{"formula": "tetragonal BaCuN", "sg": "P4₂/mmc", "xc": "r2SCAN", "states at the Fermi level [per eV per atom]": 0.15}
{"formula": "Ta3AlB4", "sg": "Pmmm", "xc": "r2SCAN", "states at the Fermi level [per eV per atom]": 0.44}
{"formula": "tetragonal La₂PdGa₃Al₄", "sg": "P4̄m2", "xc": "r2SCAN", "states at the Fermi level [per eV per atom]": 0.34}
{"formula": "rhombohedral Sr", "sg": "R3̄m", "xc": "r2SCAN", "states at the Fermi level [per eV per atom]": 0.99}
{"formula": "La8ScMg2", "sg": "C2/m", "xc": "r2SCAN", "states at the Fermi level [per eV per atom]": 1.24}
{"formula": "Sr3ZnAl", "sg": "Cmcm", "xc": "r2SCAN+rVV10", "states at the Fermi level [per eV per atom]": 0.62}
{"formula": "hexagonal CaRu₆As₄", "sg": "P6̄m2", "xc": "r2SCAN", "states at the Fermi level [per eV per atom]": 0.45}
{"formula": "tetragonal Nb₅Ru₁₀ZnB₄", "sg": "P4/m", "xc": "r2SCAN", "states at the Fermi level [per eV per atom]": 0.34}